Calculated properties

According to rev-vdW-DF2, Sc(CH₃)Cl₂ on Al/Sc-terminated Al₃Sc(111) has a nearest-neighbour Sc_ads–Al_surf distance of 2.82 Å, a shortest Sc_ads–Sc_surf distance of 3.55 Å, a nearest-neighbour C_ads–Sc_surf distance of 2.55 Å, a nearest-neighbour Cl_ads–Sc_surf distance of 2.60 Å, a d_Sc–C of the adsorbed species of 2.27 Å and a d_C–H of the adsorbed species of 1.11 Å.